Computed values

PtRuPd2Ni2Si3 (space group Amm2)
functional: r²SCAN
remark: doubtful: it includes the strain energy of another functional's geometry
formation energy from the elements: -0.57 eV per atom

CaCoNiAs2 (space group I-4m2)
functional: PBEsol
formation energy from the elements: -0.66 eV per atom

SrZrO3 (space group Imma)
functional: MACE-MPA-0+D3(BJ) (machine-learned potential)
formation energy from the elements: -3.49 eV per atom
experiment: SrZrO3 (Pnma): formation enthalpy -1767.3 kJ/mol, or -3.6634 eV/atom (298 K)

TiNbC2 (space group R-3m)
functional: LDA
remark: doubtful: it includes the strain energy of another functional's geometry
formation energy from the elements: -0.80 eV per atom

SrSnP (space group P4/nmm)
functional: PW91
remark: doubtful: it includes the strain energy of another functional's geometry
formation energy from the elements: -0.83 eV per atom

GaAl4AsSb4 (space group P1)
functional: PBE
remark: doubtful: it relaxed to a cell whose proportions differ from the given one's by over 8%
formation energy from the elements: -0.21 eV per atom

TaNb5CN2 (space group Cm)
functional: PET-OMat-S (machine-learned potential)
formation energy from the elements: -0.76 eV per atom

In3GaSbN3 (space group Pm)
functional: PET-OMat-S (machine-learned potential)
formation energy from the elements: 0.10 eV per atom

Sn2SSe2Te (space group Pm)
functional: r2SCAN+rVV10
remark: doubtful: it includes the strain energy of another functional's geometry
formation energy from the elements: -0.39 eV per atom

GaInO3 (space group R-3)
functional: r²SCAN
formation energy from the elements: -1.93 eV per atom

LaYO3 (space group C2/m)
functional: r²SCAN
formation energy from the elements: -3.74 eV per atom

AlInGaSe2S (space group Cm)
functional: LDA
remark: doubtful: it includes the strain energy of another functional's geometry
formation energy from the elements: -0.63 eV per atom